First-principles data

* molybdenum silicide (Mo3Si) (space group Pm-3n), 0.2 at.% Mo-rich: RPBE + dilute-defect thermodynamics (remark: the same calculation in r2SCAN missed its lab check on diffusion in compounds; a lower path may exist; the path's top is no true saddle, so the barrier is a little low) effective activation energy for diffusion via the Si interstitial at 300 °C (formation + migration) 7.70 eV
* nickel silicide (Ni3Si) (space group Pm-3m), 0.2 at.% Ni-rich: r²SCAN + dilute-defect thermodynamics (remark: this method missed its lab check on diffusion in compounds; uses lower magnetic states in which it wasn't relaxed) effective activation energy for diffusion via the Si interstitial at 300 °C (formation + migration) 5.24 eV